DFT results

Q: What does TPSS give for RbI (P63/mmc) (at 1 GPa, started as wurtzite) (remark: doubtful: it includes the strain energy of another functional's geometry)?
A: The H − H(P63/mmc) is 79.17 meV/atom.